First-principles data

compound, symmetry, case, functional, remark, result
baddeleyite (zirconia), -, "Ir_Zr, charge +2, spin 3/2, about C1 symmetry, nucleus: O with 1 Ir at 1.87 Å and 2 Zr at 2.34 to 2.40 Å, 1.87 Å from the atom with the most spin", HSE06, -, Fermi contact hyperfine coupling a_iso of ¹⁷O -11.1 MHz; ¹⁷O dipolar hyperfine coupling T (A∥ = a_iso + 2T) 11.2 MHz; CQ(¹⁷O) -4.81 MHz; asymmetry parameter η 0.35; integrated spin magnetization in the atom's Voronoi volume 0.400 electrons; net s-electron spin within the atom's projector augmented-wave sphere 0.007 electrons
monoclinic hafnium oxide, "P21/c, monoclinic", "C_O-Sc_Hf, charge 0, spin 1/2, on the O site with 3 Hf at a mean 2.08 Å, about C1 symmetry, nucleus: O with 1 C at 1.39 Å, 1 Sc at 2.11 Å and 2 Hf at 2.23 to 2.73 Å, 1.39 Å from the atom with the most spin", PBEsol on HSE06 geometries, -, Fermi contact hyperfine coupling a_iso of ¹⁷O -5.74 MHz; ¹⁷O dipolar hyperfine coupling T (A∥ = a_iso + 2T) -19.2 MHz; CQ(¹⁷O) -7.37 MHz; integrated spin magnetization in the atom's Voronoi volume 0.121 electrons
alpha-alumina, -, "Hf_Al-V_O, charge -1, spin 1, about C1 symmetry, nucleus: O with 4 Al at 1.86 to 1.96 Å, 3.44 Å from the atom with the most spin", r²SCAN on HSE06 geometries, the ground state is unsure; in a test radical the isotropic part was over 25% off the all-electron value, Fermi contact hyperfine coupling a_iso of ¹⁷O -17.4 MHz; ¹⁷O dipolar hyperfine coupling T (A∥ = a_iso + 2T) -1.81 MHz
beta-Ga2O3, C2/m, "In on Ga's site next to interstitial O, charge -1, spin 1/2, on the Ga site with 6 O at a mean 2.00 Å, about C1 symmetry, nucleus: O with 2 Ga at 2.02 to 2.10 Å, 2 O at 2.15 to 2.16 Å and 1 In at 2.29 Å, part of the defect and with the most spin", HSE06, this charge is never the stable one, Fermi contact hyperfine coupling a_iso of ¹⁷O -38.2 MHz; ¹⁷O dipolar hyperfine coupling T (A∥ = a_iso + 2T) -112 MHz; CQ(¹⁷O) -9.90 MHz; asymmetry parameter η 0.54; integrated spin magnetization in the atom's Voronoi volume 0.670 electrons; net s-electron spin within the atom's projector augmented-wave sphere 0.010 electrons
rock-salt magnesium oxide, -, "Cd_Mg, charge +1, spin 1/2, about D2h symmetry, nucleus: O with 5 Mg at 2.09 to 2.15 Å and 1 Cd at 2.17 Å, 3.04 Å from the atom with the most spin, mean of 2 alike", HSE06, -, Fermi contact hyperfine coupling a_iso of ¹⁷O -19.8 MHz; ¹⁷O dipolar hyperfine coupling T (A∥ = a_iso + 2T) -26.7 MHz; CQ(¹⁷O) -4.38 MHz; asymmetry parameter η 0.00; integrated spin magnetization in the atom's Voronoi volume 0.159 electrons; net s-electron spin within the atom's projector augmented-wave sphere 0.004 electrons
ordered Hf0.5Zr0.5O2, "Pc, monoclinic", "La_Hf-Y_Hf, polar orthorhombic phase, Hf and Zr in alternate (001) planes, charge -1, spin 1/2, about C1 symmetry, nucleus: O with 2 Hf at 2.05 to 2.14 Å and 1 Zr at 2.16 Å, 4.58 Å from the atom with the most spin", r²SCAN on HSE06 geometries, this charge is never the stable one; in a test radical the isotropic part was over 25% off the all-electron value, Fermi contact hyperfine coupling a_iso of ¹⁷O -5.93 MHz; ¹⁷O dipolar hyperfine coupling T (A∥ = a_iso + 2T) -5.88 MHz